First-principles data

| compound | symmetry | system | theory | remark | result |
|---|---|---|---|---|---|
| Sr2CaP2 | Ibam | interstitial Sr | r²SCAN+rVV10 with HSE06 band edges | further charges may be stable | (0/+2) transition level above the valence band 1.60 eV; (0/+2) transition level below the conduction band 0.36 eV |
| Hf3N4 | C2/m | Al on Hf's site, site 4i at 0.23 0 0.73 | DD-RSH-CAM | - | (-1/+3) transition level above the valence band 0.81 eV; (-1/+3) transition level below the conduction band 1.18 eV |
| wurtzite AlN | - | Ga dopant on an Al site neighboring a Ti dopant on an Al site | HSE | - | (0/+1) donor level above the valence band 3.59 eV; (0/+1) donor level below the conduction band 2.01 eV; (-1/0) acceptor level above the valence band 4.98 eV; (-1/0) acceptor level below the conduction band 0.62 eV |
| lanthanum scandium aluminum oxide (La<sub>2</sub>ScAlO<sub>6</sub>) | P2<sub>1</sub>/c | La monovacancy | r²SCAN with HSE06 band edges | further charges may be stable | (-3/-2) triple acceptor level above the valence band 1.34 eV; (-3/-2) triple acceptor level below the conduction band 4.57 eV |
| alpha-AgSbS<sub>2</sub> | C2/c | interstitial H | HSE | - | (-1/+1) transition level above the valence band 1.44 eV; (-1/+1) transition level below the conduction band 0.68 eV |
| monoclinic HfO<sub>2</sub> | - | Lu dopant on a Hf site neighboring a Sc dopant on a Hf site | HSE | the host may rearrange around Lu_Hf–Sc_Hf(+2); the host may rearrange around Lu_Hf–Sc_Hf(+1) | (+1/+2) double donor level above the valence band 0.24 eV; (+1/+2) double donor level below the conduction band 5.44 eV |
| potassium gold antimonide (K<sub>3</sub>Au<sub>3</sub>Sb<sub>2</sub>) | R-3m | Ba dopant on an Au site | HSE | further charges may be stable | (0/+1) donor level above the valence band 1.38 eV; (0/+1) donor level below the conduction band 0.01 eV |
| wurtzite InAs | - | As interstitial | HSE | - | (0/+1) donor level above the valence band 0.47 eV; (0/+1) donor level below the conduction band 0.00 eV |
| NaZnPO<sub>4</sub> | P2<sub>1</sub>/c | Cl dopant on an O site, 4e Wyckoff site, (x, y, z) = (0.31, 0.64, 0.09) | r²SCAN with HSE06 band edges | - | (-1/+1) transition level above the valence band 3.70 eV; (-1/+1) transition level below the conduction band 2.17 eV |
| CaAl2Si2-type BaCd<sub>2</sub>As<sub>2</sub> | - | Cd monovacancy | r²SCAN+rVV10 with HSE06 band edges | - | (-1/0) acceptor level above the valence band 0.01 eV; (-1/0) acceptor level below the conduction band 0.97 eV; (-2/-1) double acceptor level above the valence band 0.05 eV; (-2/-1) double acceptor level below the conduction band 0.93 eV |
| indium tin oxide (In<sub>2</sub>SnO<sub>5</sub>) | Cmcm | In-on-Sn antisite | HSE | - | (+1/+2) double donor level above the valence band 0.57 eV; (+1/+2) double donor level below the conduction band 2.35 eV; (-1/+1) transition level above the valence band 1.17 eV; (-1/+1) transition level below the conduction band 1.75 eV |
| ZrCuSiAs-type LaZnAsO | P4/nmm | Ni dopant on a Zn site | r²SCAN with HSE06 band edges | - | (-1/0) acceptor level above the valence band 0.60 eV; (-1/0) acceptor level below the conduction band 0.71 eV; (-2/-1) double acceptor level above the valence band 1.04 eV; (-2/-1) double acceptor level below the conduction band 0.27 eV |
| lithium thallium titanium sulfide (Li<sub>3</sub>TlTiS<sub>4</sub>) | P-43m | Ti-on-Li antisite | HSE | - | (+2/+3) triple donor level above the valence band 0.11 eV; (+2/+3) triple donor level below the conduction band 3.49 eV; (+1/+2) double donor level above the valence band 0.92 eV; (+1/+2) double donor level below the conduction band 2.69 eV; (0/+1) donor level above the valence band 2.57 eV; (0/+1) donor level below the conduction band 1.03 eV |
| alpha-quartz SiO2 | P3221 | F on O's site | PBE0 | - | (-1/+1) transition level above the valence band 5.58 eV |
| lithium titanium oxide (Li<sub>2</sub>Ti<sub>6</sub>O<sub>13</sub>) | C2/m | O monovacancy, Wyckoff position 4i (0.16, 0, 0.9) | HSE | further charges may be stable | (+1/+2) double donor level above the valence band 3.75 eV; (+1/+2) double donor level below the conduction band 0.88 eV |
| barium indium gallium fluoride (BaInGaF<sub>6</sub>) | P3m1 | Er dopant on an In site | r²SCAN with HSE06 band edges | further charges may be stable; 4f levels left out | (0/+2) transition level above the valence band 2.46 eV; (0/+2) transition level below the conduction band 2.35 eV |